First-principles data

With DFT-r2SCAN, we obtain for the (110) face of Sc₂PdAg in #123 (9.4 Å film) a WF of 3.47 eV. With DFT (LDA), we obtain for the (110) face of Co₂AlSi in #123 (3.8 Å film) a WF of 5.06 eV. With DFT-PBEsol, we obtain for the (100) face of MoPt₄ in #87 (9.3 Å film) a WF of 5.36 eV. Calculations on the (110) face of Y₅NiAu₄ in #123 (7.5 Å film) with DFT-PBEsol yield a WF of 3.32 eV. Calculations on the (010) face of MgPd₃P in #11 (3.9 Å film) with HSE12s yield a WF of 4.46 eV. Calculations on the (10-11) surface of Co2Al3 in R-3m (7.1 Å film) with r2SCAN+rVV10 yield a WF of 4.30 eV. With DFT-r2SCAN, we obtain for the (110) face of Rh₅Pd in #123 (3.8 Å film) a WF of 5.14 eV. With DFT-r2SCAN, we obtain for a (100)-cut slab of WRh₂Co (about 8 Å thick ({0001} on the underlying hexagonal axes), with Cu for the outermost Co) (remark: doubtful: a missing or small moment may come from starting with too little spin, or none) a WF of 5.16 eV. Calculations on the (110) face of Ti₃ZnAl₂ in #123 (7.9 Å film) with vdW-DF2 yield a WF of 4.19 eV. Calculations on the (112̄0) face of MoCo₃Si₅ in #156 (3.8 Å film) with r2SCAN+rVV10 yield a WF of 4.74 eV. Calculations on the (010) surface of Ca6Pd5Ag in Cmmm (14.9 Å film) with r2SCAN+SOC yield a WF of 2.84 eV. With DFT-PBEsol, we obtain for the (010) face of La₂NiPtO₆ in #14 (8.5 Å film) (remark: doubtful) a WF of 4.99 eV. Calculations on the (110) surface of ScZrZn2 in Fm-3m (11.6 Å film) with r2SCAN+SOC yield a WF of 3.99 eV. With DFT-r2SCAN, we obtain for a (112̄0)-cut slab of PdAuSnSb (about 8 Å thick, with Si for the outermost Sn) a WF of 4.68 eV. Calculations on the (110) face of ordered W₀.₅Mo₀.₅GeSi in #123 (6.9 Å film) with DFT-r2SCAN yield a WF of 4.34 eV. With DFT-PBEsol, we obtain for the (100) face of Pd₂ZnIn₂ in #127 (3.4 Å film) a WF of 4.33 eV.